When H_i near the a-ZrO<sub>2</sub>/a-SiO<sub>2</sub> interface (depth of 1.3 Å in amorphous SiO<sub>2</sub> from interface 1, 1 O neighbor(s) in charge state +1, 1 Si neighbor(s) in charge state -1) is calculated with HISS (remark: one site in one model; shallow levels aren't counted; its depth differs with its charge), the stable charge with the Fermi level at the VBM of amorphous ZrO2 is 1 e and the stable charge with the Fermi level at the CBM of amorphous ZrO2 is -1 e.